## BiTeSe4 (P-1), sheet, 1 layer
DFT-LDA results
electronic density of states near the Fermi level (within about 0.2 eV): 0.466 states/eV per atom

## Sr2Pt2In (C2/c), (010) surface, 8.9 Å film
r2SCAN meta-GGA results
electronic density of states near the Fermi level (within about 0.2 eV): 0.438 states/eV per atom

## (10-10)-oriented hexagonal In3Ir2Ti3 surface (P-62m), 19.0-Å-thick slab
r2SCAN meta-GGA results
electronic density of states near the Fermi level (within about 0.2 eV): 0.477 states/eV per atom

## IrIn5 (I4/mcm), (100) surface, 7.1 Å film
r2SCAN meta-GGA results
electronic density of states near the Fermi level (within about 0.2 eV): 0.456 states/eV per atom

## (1 0 1)-oriented tetragonal CrNi5 surface (P4/mmm), 9.5-Å-thick slab
r2SCAN+rVV10 results
remark: doubtful
electronic density of states near the Fermi level (within about 0.2 eV): 1.041 states/eV per atom
spin polarization near EF: -44.78 %
max. atomic spin moment ms: 2.812 μB

## SbScV, (001) slab, slab thickness of about 13 Å, surface indexed in the ordered cell
DFT (PBEsol) results
electronic density of states near the Fermi level (within about 0.2 eV): 0.851 states/eV per atom

## (0 0 1)-oriented orthorhombic In2MgRh surface (Cmcm), 4.2-Å-thick slab
DFT (PBEsol) results
remark: doubtful
electronic density of states near the Fermi level (within about 0.2 eV): 0.959 states/eV per atom

## tetragonal InLi2SbSe4 (I-4m2)
DFT (PBEsol) results
electronic density of states near the Fermi level (within about 0.2 eV): 0.124 states/eV per atom

## trigonal Au2CNV4 (P-3m1)
PBEsol+SOC results
electronic density of states near the Fermi level (within about 0.2 eV): 0.623 states/eV per atom

## orthorhombic molybdenum diphosphide (MoP2) (Cmc21), (1 0 0) facet, 9.4-Å-thick slab
DFT-LDA results
electronic density of states near the Fermi level (within about 0.2 eV): 0.657 states/eV per atom

## (1 1 0)-oriented tetragonal Mo8Ti surface (I4/mmm), 13.3-Å-thick slab
DFT (PBEsol) results
remark: doubtful
electronic density of states near the Fermi level (within about 0.2 eV): 0.788 states/eV per atom

## (11-20)-oriented rhombohedral HfP2Y surface (R-3m), 7.6-Å-thick slab
HISS+SOC results
electronic density of states near the Fermi level (within about 0.2 eV): 0.325 states/eV per atom